Calculated properties

formula & space group & case & method & E_vac − E_VBM [eV] \\
\hline
NbCa7Si2N9 & P21/m & (010)-oriented surface, terminated by Ca over 2 Ca, from the bulk band edges & r²SCAN & 2.74 \\
Zn2SnSiP4 & I-4 & (110) surface, ending in ZnSnP2 over P, from the bulk band edges & HSE & 5.66 \\